Formula	Method	Remark	Reaction energy for separately adsorbed reactants and products [eV]
N<sub>2</sub>(ads) → 2 N(ads) on Ru(0001)	optB88-vdW//rev-vdW-DF2	not checked against measurements	-1.57
*CH<sub>3</sub>C(O)CHC(CH<sub>2</sub>)O → *CH<sub>2</sub>C(O)CHC(CH<sub>2</sub>)O + *H over Mo(111)	r²SCAN+rVV10//rev-vdW-DF2	not checked against measurements	-0.45